Calculations on CrMoB$_3$ in Amm2, No. 38 (superlattice with a 1 + 1 repeat) with DFT (PBEsol) yield a Mo–neighbour distance averaged over the 7 closest atoms of 2.293 Å.